At the GGA-PBEsol level, Ge3 Hf2 Ru2 Si1 (Amm2, orthorhombic) shows an electronic density of states near the Fermi level (within about 0.2 eV) of 0.311 states/eV per atom.